{"formula": "As7 Ga5 In2", "sg": "No. 1", "case": "neutral arsenic vacancy (site 7 of 7), supercell size: 28 atoms", "xc": "r2SCAN", "remark": "doubtful: the moment doesn't fit the electron count, so bands are partly filled on this k-mesh", "total spin moment per cell [Bohr magnetons]": 0.830, "maximum site-projected spin moment [Bohr magnetons]": 0.077}
{"formula": "Sb2ScFeO6", "sg": "R3m", "xc": "PBEsol", "remark": "not the ground state", "harmonic mean of the directional hole effective masses [mₑ]": 1.286, "maximum site-projected spin moment [Bohr magnetons]": 3.956}
{"formula": "P2 Sb1", "sg": "No. 11", "xc": "LDA", "calculated E_gap [eV]": 0.00}
{"formula": "antifluorite Rb2Se", "sg": "Fm-3m", "case": "(111) surface, 18.4 Å film", "xc": "PBEsol", "IP [eV]": 3.10}
{"formula": "4H-SiC", "xc": "HSE06@PBE", "calculated E_gap [eV]": 3.16, "experimental value": "band gap = 3.2 eV (4H, 298 K)"}
{"formula": "VRuN", "sg": "I-4m2", "case": "Se substituting for N (next to 2 Ru and 4 V), 1 in 10", "xc": "PBE", "substitutional energy [eV]": 2.65}
{"formula": "ordered AgBr0.25Cl0.75", "sg": "No. 215", "xc": "r²SCAN+D3(BJ)", "atomic volume [A^3/atom]": 27.1}
{"formula": "4H-Ag", "sg": "P63/mmc", "case": "(0001) surface, 4.8 Å film", "xc": "PBE", "remark": "doubtful", "electronic density of states near the Fermi level (within about 0.2 eV) [states/eV per atom]": 0.297}